Calculated properties

compound & space group & case & method & remark & result \\
\hline
O3 adsorption on fluorinated rutile-phase GeO2(110) (5.6 F_t and 5.6 F_br per nm²) & - & adsorbed without dissociation, 0.93/nm² & HSE06-D3//r²SCAN+rVV10 & not checked against measurements; depends on the slab's thickness & adsorption energy, negative when adsorption is favourable -0.19 eV \\
Au on Si's site near the interface of SiO2 on Si(001) & - & 3.6 Å into the Si from interface 1 & HISS & one site in one model & (+1/0) charge transition level above the Si VBM 0.16 eV; (0/-1) charge transition level above the Si VBM 0.67 eV \\
reaction ZrCp2Cl2(g) + 6 SiH3Cl(g) → ZrSi2(s) + 2 CpH(g) + 4 SiCl2(g) + 8 H2(g) & - & - & optB88-vdW//rev-vdW-DF2 & this method missed its lab check, putting depositions too far uphill & reaction energy (electronic) 7.23 eV; reaction free energy ΔG(T = 200 °C, pi = 1 bar for each gas) 2.53 eV; reaction free energy ΔG(T = 300 °C, pi = 1 bar for each gas) 1.64 eV; reaction free energy ΔG(T = 400 °C, pi = 1 bar for each gas) 0.74 eV \\
HfO2 & Pca2_1, no. 29 & (Ti_{Hf} + Zr_{Hf}) complex, charge -1, spin 1/2, about C1 symmetry, nucleus: O with 2 Hf at 2.02 to 2.10 Å and 1 Ti at 2.10 Å, 2.1 Å from the atom with the most spin & DD-PBE0 on HSE06 geometries & the electron may be partly the host's own & Fermi contact hyperfine coupling a_iso of ¹⁷O 2.91 MHz; uniaxial hyperfine constant b of the oxygen-17 nucleus (A∥ = a + 2b) -1.41 MHz; ¹⁷O quadrupolar coupling constant CQ 1.52 MHz; net unpaired spin inside the atomic Voronoi polyhedron 0.008 electrons \\
reaction Ru(CH2CHCH2)2(cod)* + O* → Ru(CH2CHCH2)(CH2CCH2)(cod)* + OH* on Ru(0001) precovered with 7.5 O per nm² & - & 1.59 nm² cell, cod: 1,5-cyclooctadiene & r²SCAN+rVV10//rev-vdW-DF2 & the same calculation in rev-vdW-DF2 missed its lab check on clean surfaces' barriers; the clean surface's cell may differ in width & ΔEa,app (covered − clean), with gas-phase reference states 1.06 eV \\
p(2×2)-O/Ir(111) (0.25 ML, fcc hollow) & - & surface Ir atom (bonded to 9 Ir, and to P of the adsorbate; 1.0 Å below the adsorbate-free surface's top heavy atom) beside intact adsorbed PCl3, adsorption density 0.98 nm⁻² & PBEsol ΔSCF on r²SCAN+rVV10 geometries & its lab check passed, but had no case like this; at best metastable, as a reacted form is lower & Ir 4f7/2 binding energy (referenced to the Fermi level, calibrated to one measured line) 60.64 eV; XPS chemical shift of Ir 4f7/2 from the substrate component -0.17 eV \\
thermal ALD of Pt on Pt(111) using Pt(acac)2 and O2 & - & doses: 10 Pa for 2 s then 100 Pa for 10 s, with 5 s purges, acac: acetylacetonate & a mean-field microkinetic model on optB88-vdW//rev-vdW-DF2 (worse than guessing on published processes) & this model missed its lab check; the model has no sink for the precursor's carbon, so any that stays limits growth; no growth of Pt, with solid C favoured; that may be false, as this functional puts deposition too far uphill & net GPC (Pt, 100 °C) 0.041 atoms/nm² \\
amorphous Nb2O5 network & - & one N2 molecule & PBE0-D3(BJ) on r²SCAN+rVV10 geometries & not checked against measurements; a learned potential made the glass; in some cells a lower path may be missing, or the energy may include a settling of the glass & migration barrier from the lowest-energy site to the highest saddle point on the most favorable path through the glass, median across 5 simulation cells 2.22 eV \\